First-principles data

1. LiBaSeF [P4/nmm, #129]: WC calculated energy band gap 3.13 eV
2. Pd4Ag5 [Immm], +3% biaxial strain in the (100) plane, other dimensions held: DFT-HSE06 calculated energy band gap 0.00 eV
3. FeGe₂SeTe₂ [C2/m, #12]: PBEsol+DMFT calculated energy band gap 0.00 eV
4. CuAu-type IrNb, under biaxial strain of -1.6% in the (100) plane: DFT-PBEsol calculated energy band gap 0.00 eV [experiment: unstrained IrNb (phase not stated): band gap = 0 eV (a metal, no gap)]
5. Ni₃Fe₈Mn [Pmmm, #47]: DFT (LDA) calculated energy band gap 0.00 eV
6. WLiAgO₄ [C2, #5], I4̄ site ordering: DFT-HSE06 calculated energy band gap 4.24 eV
7. Cu₂₁RhIr₂ [P2/m, #10]: DFT-PBEsol calculated energy band gap 0.00 eV
8. MoPd3 [P63/mmc]: DFT-HSE06 calculated energy band gap 0.00 eV